DFT results

[r²SCAN] Si-doped AlSb (F-43m, 6.25% of Sb sites substituted, 1.1×10²¹ cm⁻³), periodic impurities in the neutral charge state, lattice vectors from r2SCAN+rVV10 before doping (remark: not checked against measurements): change in Fermi level penetration into the valence band caused by the spin–orbit interaction (undoped host, rigid-band model, matched hole concentration) = 0.159 eV
[r²SCAN] C-doped BP (F-43m, 6.25% of P sites substituted, 2.7×10²¹ cm⁻³), periodic neutral impurities, r2SCAN lattice of the undoped host (remark: not checked against measurements): change in Fermi level penetration into the valence band caused by the spin–orbit interaction (undoped host, rigid-band model, matched hole concentration) = 0.014 eV
[r²SCAN] MgZnO2 (Pmc2₁) with 12.5% Al substitution for Mg (2.6×10²¹ cm⁻³), ordered alloy, periodic dopants in charge state q = 0, undoped lattice parameters from r2SCAN (remark: not checked against measurements): Δ(E_F − E_CBM) on switching on spin-orbit coupling for the pristine host in the rigid-band approximation (RBA) at the same n-type carrier density = -0.001 eV
[r²SCAN] InSb (space group F-43m) doped with 9.0×10²⁰ cm⁻³ Se occupying 6.25% of the Sb sublattice, periodic impurities in the neutral charge state, lattice vectors from r2SCAN+rVV10 before doping (remark: not checked against measurements): Δ(E_F − E_CBM) on switching on spin-orbit coupling for the pristine host in the rigid-band approximation (RBA) at the same n-type carrier density = -0.127 eV